Simulation summary

HLE17 gives GdScO3 (gadolinium scandium oxide) (Pnma) (at the r²SCAN equilibrium geometry) a calculated direct gap Eg^dir of 2.31 eV.